First-principles data

r2SCAN meta-GGA predicts that O-vacancy defect near the interface of an amorphous Al2O3 film on amorphous InGaZn4O7 (depth in a-InGaZn4O7 = 6.4 Å, relative to interface 1) (remark: one site in one model; the glass itself may hold the carrier; a lower structure may be missing; the same calculation in HSE06 missed its lab check) has a thermodynamic transition level ε(+2/0) relative to the valence band maximum of amorphous InGaZn4O7 of 1.24 eV.
HISS predicts that an O vacancy with added H near the interface of amorphous HfO2 on amorphous InGaZn4O7 (0.2 Å into the amorphous HfO2 from interface 1) (remark: one site in one model; one charge is only metastable; the passivant doesn't stay bonded at the defect; includes a wider rearrangement of the stack; the same calculation in HSE06 missed its lab check) has a thermodynamic transition level ε(+3/+1) relative to the valence band maximum of amorphous InGaZn4O7 of 4.01 eV.